Computed values

[r²SCAN] Ti10Cd2PbB16 [Immm]: theoretical density = 5.77 g/cc, ΔE vs. competing phases = 43 meV atom⁻¹, cohesive energy Ec = 6.10 eV atom⁻¹, DOS(EF) = 0.26 per eV per atom
[r²SCAN] monoclinic BiLu2LiO6 [P21/c]: theoretical density = 8.78 g/cc, ΔE vs. competing phases = 39 meV atom⁻¹, cohesive energy Ec = 5.52 eV atom⁻¹
[r2SCAN+rVV10] orthorhombic SnAu4Cu2Pd3 [Pmmm]: theoretical density = 14.49 g/cc, ΔE vs. competing phases = 8 meV atom⁻¹, cohesive energy Ec = 4.26 eV atom⁻¹, DOS(EF) = 0.24 per eV per atom
[r2SCAN+rVV10] triclinic MoSn7Ag16Se8S15Cl [P1]: theoretical density = 5.30 g/cc, ΔE vs. competing phases = 97 meV atom⁻¹, cohesive energy Ec = 3.40 eV atom⁻¹